Task: estimate the HISS result for the (110) surface of K2MnHgCl6 [P-1] (10.8 Å film) (remark: not the ground state; doubtful: the cells may differ in a second way, such as a distortion that only some of them made, so their differences needn't come from the stated change).
Answer: computed bandgap energy 4.14 eV

Task: estimate the TM result for orthorhombic Si2N2O [Cmc21].
Answer: computed bandgap energy 4.96 eV

Task: estimate the HISS result for rhombohedral PbSnSSe [R-3m].
Answer: computed bandgap energy 0.36 eV

Q: What does evGW0@r2SCAN give for tetragonal Zn3Se2S [I-4m2]?
A: The computed bandgap energy is 3.03 eV.